First-principles data

iodic anhydride (P2₁/c), +3% biaxial strain in the (010) plane by DFT-PBEsol -> directionally averaged hole effective mass (harmonic mean) 4.128 m₀, total energy per atom referenced to zero strain 4.259 meV/atom, average in-plane stress (σ_xx + σ_yy)/2 (tensile > 0) 1.397 GPa
O6 Sc1 Sr2 Ta1 (P4/mmm), +3.6% shear strain between [110] and [001] by DFT-PBE -> mean distance to the closest neighbouring atom 2.142 Å, shortest Sr–neighbor distance in the first coordination shell 2.711 Å, largest Sr–ligand distance in the first coordination shell 3.135 Å
Ag2 Cu1 In1 (P3m1), +4.5% shear strain between [11-20] and [0001] by rev-vdW-DF2 -> mean density of states in a window of roughly ±0.2 eV centred on E_F 0.292 states/eV per atom, average v_F 10.26 10⁵ m/s, total energy per atom referenced to zero strain 3.215 meV/atom, shear stress 1.208 GPa
beta-Sn (I41/amd) by DFT-PBE -> min. optical phonon freq. at Γ (imag. as negative) 41.93 cm^-1
O8 Ti3 V1 (P4̄m2), +3% uniaxial strain along [001] by DFT (LDA) -> largest local spin magnetic moment μ_spin 1.035 μB
Al1 Au1 Ga1 Sb3 (Imm2) by SevenNet-0 (machine-learned potential) -> B_0 48 GPa
In3Al2GaSe4Te2, sheet by DFT-PBEsol -> cell length a 3.965 Å, lattice parameter b 20.49 Å, mean distance to the closest neighbouring atom 2.529 Å, thickness between the outermost atoms 5.556 Å, shortest Ga–neighbor distance in the first coordination shell 2.435 Å, largest Ga–ligand distance in the first coordination shell 2.605 Å
In3AlN4 (Pm), +3% biaxial strain in the (001) plane by HSE06@PBE -> theoretical electronic band gap 1.10 eV